Formula  System  Functional  Remark  Result
bare RuAl(110)  etch step CH3Cl(g) → CH3 (on 1 Al and 2 Ru) + Cl (on 2 Ru) (CH3Cl breaking its C-Cl bond), 1.00 nm² cell  r²SCAN+rVV10  r2SCAN+rVV10's magnetism here may be an artefact  qTS(Ru) of the reacting atom (Bader) -1.57 e; qTS(C) of the reacting atom (Bader) -0.04 e; qTS(Cl) of the reacting atom (Bader) -0.47 e
Ru(10-10) with 1.1 O per nm² on its terrace  etch step *RuO3 + *O → RuO4(g) (the Ru is an adatom, and takes O from the terrace), 0.92 nm² cell  r²SCAN+rVV10  r2SCAN+rVV10's magnetism here may be an artefact; the saddle may be that of another motion  qTS(Ru) of the reacting atom (Bader) 0.87 e; qTS(O) of the reacting atom (Bader) -0.85 e